Calculated properties

crystal & space group & system & method & remark & result \\
\hline
NaMnF4 & P21/c & (001) surface, 11.2 Å film & DFT-PBE & - & VBM depth below vacuum 6.49 eV \\
FeCoB$_{2}$ (iron cobalt boride) & I-4m2 & (100) face, 4.4 Å thick layer & DFT-r2SCAN & - & magnetization M 0.66 μB/atom \\
ordered W$_{0.5}$Mo$_{0.5}$O$_{3}$ & Pmn2$_{1}$ & nanosheet, 1-layer slab & HSE06@PBE & - & theoretical E$_{g}$ (direct) 3.708 eV \\
ordered TiSi$_{0.5}$Ge$_{0.5}$(010) & Cmmm & 4.3 Å thick layer & vdW-DF-C09 & - & work function 3.49 eV \\
HgZnS2 & P3m1 & - & HSE06@PBE & - & theoretical E$_{g}$ (direct) 1.448 eV \\
ordered GaTe$_{0.25}$Se$_{0.75}$ & Cm & - & r2SCAN+D3(BJ) & - & atomic volume 26.0 Å3/atom \\
Bi$_{2}$Sb$_{2}$Se$_{2}$STe$_{3}$ & - & nanosheet & DFT-PBE & doubtful & CBM depth below vacuum 4.66 eV \\
Ni2CuAl & Pmm2 & (110) surface, 6.2 Å film & DFT-PBEsol & - & density of states N(E) averaged over approximately E$_{F}$ ± 0.2 eV 0.760 states/eV per atom \\
MgCdZnO$_{3}$ (magnesium cadmium zinc oxide) & P3m1 & substitutional Li on the Zn site, 1/4 substitution & DFT-r2SCAN & - & total spin moment per cell 1 Bohr magnetons; maximum site-projected spin moment 0.132 Bohr magnetons \\
Ga$_{2}$In$_{4}$Se$_{5}$S & - & neutral Ga-on-In antisite defect (site 2 of 4) in a sheet, relative to the pure elements, supercell of 36 atoms & DFT-PBEsol & - & E$_{f}$ -0.15 eV \\
NbWMoSi$_{6}$ (niobium tungsten molybdenum silicide) & I4mm & neutral Mo-on-W antisite defect, calculated in a cell of 36 atoms & rSCAN & - & density of states N(E) averaged over approximately E$_{F}$ ± 0.4 eV 0.212 states/eV per atom \\
InGaS2 & R3m & sheet, 1 layer & r2SCAN+rVV10 & doubtful & VBM depth below vacuum 6.52 eV \\
orthorhombic Mo$_{2}$C(010) & - & 12.1 Å thick layer & DFT (LDA) & - & surface formation energy 3.59 J/m2 \\
TaRu$_{3}$ intermetallic & Pm-3m & (111) face, 4.5 Å thick layer & DFT-PBE & - & density of states N(E) averaged over approximately E$_{F}$ ± 0.2 eV 1.169 states/eV per atom \\
NiFe & - & (001) film, about 8 Å thick ({311} on the underlying cubic axes), with Ru for the outermost Fe & DFT-r2SCAN & doubtful & work function 4.51 eV \\
W2SSe3 & P3m1 & Bi substituting for W (next to 3 S and 3 Se), 1 in 8 & DFT-HSE06 & - & theoretical maximum gap around the Fermi energy 0.303 eV; theoretical energy of the lowest unoccupied state relative to the highest occupied state 0.000 eV; total spin moment per cell 1 Bohr magnetons; maximum site-projected spin moment 0.255 Bohr magnetons \\
Ga$_{2}$AlAs$_{3}$ (gallium aluminum arsenide) & Imm2 & (010) face, 18.1 Å thick layer & r2SCAN+D3(BJ) & doubtful: it includes the strain energy of another functional's geometry & surface formation energy 0.85 J/m2 \\
ordered Mg$_{0.5}$Zn$_{0.5}$O & - & (110) surface slab, ≈8-Å-thick layer, film plane {100} in the underlying cubic frame, outermost Zn exchanged for Hg & DFT-PBE & - & work function 3.40 eV \\
rutile IrO$_{2}$ & - & - & BLYP & - & density of states N(E) averaged over approximately E$_{F}$ ± 0.4 eV 0.472 states/eV per atom \\
ordered Mg$_{0.25}$Zn$_{0.75}$O & P3m1 & substitutional Mn on the Zn site (site 3 of 3), 1/12 substitution & DFT-r2SCAN & - & total spin moment per cell 5 Bohr magnetons; maximum site-projected spin moment 4.429 Bohr magnetons \\
Sb4Se5S & - & sheet & DFT-PBEsol & - & formation enthalpy -0.22 eV per atom \\
Ti2CN & R-3m & neutral O interstitial, 28-atom cell & DFT (LDA) & - & density of states N(E) averaged over approximately E$_{F}$ ± 0.4 eV 0.299 states/eV per atom \\
SnS2 & - & neutral S-on-Sn antisite in a sheet, 36-atom cell & HSE06@PBE & - & VBM depth below vacuum 7.04 eV \\
YTaO4 & P21 & neutral Y interstitial, 24-atom cell, from the pure elements & PET-OMat-S (machine-learned potential) & - & E$_{f}$ 3.74 eV \\